TiIrAuCu (space group Pmmm), on the lattice of TiIrRhCu | r2SCAN+D3(BJ) | density of states within about 0.2 eV of the Fermi energy: 0.675 states/eV per atom | ⟨v_F⟩: 3.235 10⁵ m/s | isotropically averaged Drude plasma energy: 4.182 eV | orientation-averaged ρλ product: 11.33 10⁻¹⁶ Ω m²
Ca2SrO3 (space group P-3m1) | LDA | hole conductivity effective mass (directional harmonic mean): 0.805 m₀ | Hill-averaged shear modulus G_H: 76.73 GPa | VRH Young's modulus: 189.6 GPa | C11: 215.4 GPa | C12: 67.76 GPa
MnRh2Al3 (space group P4/mmm), +1.5% biaxial strain in the (001) plane | PBEsol+DMFT | largest screened d-shell local moment in the paramagnetic phase: 2.373 Bohr magnetons | largest instantaneous d-shell magnetic moment: 2.849 Bohr magnetons
Hf2AgNi3Al2 (space group P-4m2) | PET-OMat-S (machine-learned potential) (remark: doubtful: the cell is unstable against strain in DFT) | C11: 193.1 GPa | C12: 121.3 GPa | C13: 135.0 GPa | C33: 173.0 GPa | C44: -11.24 GPa
CoGaGe (space group F-43m) | r2SCAN | a-axis lattice constant: 5.586 angstrom | D_calc: 7.672 g/cm^3 | mean nearest-neighbor separation: 2.419 angstrom
CsRbCaBr4 (space group I4mm) | LDA | mean atomic volume: 36.3 Å3/atom
Mg2CoZn2Cd (space group C2/m) | HSE06 | calculated electronic band gap: 0.00 eV
CdMn2ZrO6 (space group R3) | LAK | net magnetic moment μ: 0.80 Bohr magnetons per atom
wurtzite ZnSe (space group P63mc), uniaxial [11-20] strain of -0.5% | rMS-RPBEl | strain energy per atom: 0.132 meV atom⁻¹ | longitudinal stress in uniaxial tension (+) or compression (−): -0.376 GPa
ZrV2GaN (space group Cmcm) | optPBE-vdW | ΔE_f: -0.76 eV per atom
MgZn5S4Se2 (space group P3m1), -1% biaxial strain in the (0001) plane | DD-PBE0 | calculated minimum direct band gap: 2.971 eV
YScAg2 (space group P4/mmm), at the lattice parameters of YScCu2 | r2SCAN | mean nearest-neighbor separation: 2.857 angstrom | average Ag-site bond length (13 nearest neighbors): 3.051 angstrom
MoCu (space group P21/m) | HSE12s+SOC | calculated electronic band gap: 0.00 eV
MgLu2GeO6 (space group R-3) | PET-OMat-S (machine-learned potential) | mean atomic volume: 11.3 Å3/atom
Cu2InGaTe4 (space group I-42m) | HSE06 | mean atomic volume: 29.1 Å3/atom
CaAg2GeS4 (space group I222), +1.5% uniaxial strain along [100], other dimensions held | DD-RSH-CAM | calculated minimum direct band gap: 2.410 eV
Li2PtO3 (space group C2/m), pressure: 15 GPa | r2SCAN | total (electronic + ionic) dielectric constant: 11.7
ZrSn2S6 (space group R-3), at the lattice parameters of ZrSn2Se6 | sX-LDA | calculated minimum direct band gap: 1.224 eV
MgCdZn2O4 (space group R3m) | r2SCAN | electron band mass: 0.22 m₀
Sc2TiRu3Si3 (space group Amm2) | PBEsol | lowest optical phonon frequency at Γ (imaginary shown as negative): 150.0 1/cm | λ_ep: 0.385 | electron mean free path at 300 K: 4.144 nm
Rb2AuF (space group R-3m) | vdW-DF2 | mean atomic volume: 32.5 Å3/atom
Ca2C3 (space group Pnnm) | r2SCAN | D_calc: 2.266 g/cm^3 | mean nearest-neighbor separation: 1.791 angstrom | a-axis lattice constant: 5.577 angstrom | lattice constant b: 6.937 angstrom | lattice constant c: 4.402 angstrom | average Ca-site bond length (5 nearest neighbors): 2.546 angstrom
InS (space group Fmm2) | LDA | ΔE_f: -0.63 eV per atom; vs experimental value: InS (Pnnm): formation enthalpy = -133.9 kJ/mol, or -0.6939 eV/atom (298 K)
BN (space group F-43m) | HSE06 | calculated electronic band gap: 5.82 eV; vs experimental value: band gap = 6.0 eV (cubic)
NaLi2AgI4 (space group I-42m), uniaxial [110] strain of -4.5% | r2SCAN+D4 | strain energy per atom: 2.607 meV atom⁻¹ | longitudinal stress in uniaxial tension (+) or compression (−): -0.546 GPa
Zn2PtO4 (space group Cmmm) | HSE06 | electron band mass: 0.31 m₀
Zn3In (space group R-3m) | GAM (remark: doubtful: it relaxed to a cell whose proportions differ from the given one's by over 8%) | density of states within about 0.2 eV of the Fermi energy: 0.310 states/eV per atom | ⟨v_F⟩: 12.53 10⁵ m/s
Ga2MoWO8F2 (space group P-4m2), uniaxial [100] strain of +1.6% | DSH | calculated minimum direct band gap: 6.742 eV
Li2MgHgF6 (space group R3), +1% uniaxial strain along [0001] | MACE-MPA-0 (machine-learned potential) | strain energy per atom: 0.225 meV atom⁻¹ | longitudinal stress in uniaxial tension (+) or compression (−): 0.597 GPa
Mg2ScSn (space group P4/mmm), +1.2% isotropic strain within the (001) plane | HSE06 | calculated electronic band gap: 0.00 eV
Zr2NbAu (space group P4/mmm) | MACE-MPA-0 (machine-learned potential) | Hill-averaged shear modulus G_H: 34.25 GPa | VRH Young's modulus: 93.30 GPa | C11: 168.5 GPa | C12: 114.4 GPa | C13: 84.62 GPa | C33: 131.4 GPa
RbAsCl3F (space group P1), -4.5% isotropic strain within the (001) plane | SevenNet-l3i5 (machine-learned potential) (remark: doubtful: it relaxed to a cell whose proportions differ from the given one's by over 8%) | strain energy per atom: 5.943 meV atom⁻¹ | average in-plane stress (tensile positive): -0.771 GPa